Simulation summary

- bare NiSi(010), in the setting Pnma, whose b is the shortest axis versus amorphous SiO2 with 4.1 OH per nm², initial uptake of tetrakis(ethylmethylamido)hafnium with no inhibitor, gas-phase precursor at a pressure of 10 Pa: transition-state theory on optB88-vdW//r2SCAN+rVV10 (no better than guessing on published processes) (remark: r2SCAN+rVV10 missed its lab check on sticking probabilities; first steps on ideal surfaces, not a film's selectivity; one patch of a glass that a learned potential made; the slab has a lower form; this approach missed its lab check on selectivity; uptake on NiSi(010) may be too high; uptake on SiO2 may be too high) log₁₀ of the uptake selectivity ratio, NiSi(010) over SiO2, at 150 °C 0.0, log₁₀ of the uptake selectivity ratio, NiSi(010) over SiO2, at 250 °C 0.0